Calculated properties

[DFT (PBEsol)] beta-Li3TaO4, P_{O} center (site 4 of 4), 1 of 16 replaced: substitution energy = 7.46 eV
[r2SCAN+D3(BJ)] hafnium tin platinum sulfide HfSnPtS6 in P3m1, Pb_{Sn} center, 1 of 4 replaced: substitution energy = 1.44 eV
[hybrid DFT (HSE06)] Zn2Sn2P3Sb in C2, neutral Zn vacancy, 32-atom cell: calculated widest gap near the Fermi level = 0.580 eV, calculated gap between filled and empty levels = 0.580 eV
[hybrid DFT (HSE06)] CdGaAsS in R3m, Br_{S} center, 1 of 13 replaced: calculated widest gap near the Fermi level = 1.188 eV, calculated gap between filled and empty levels = 0.000 eV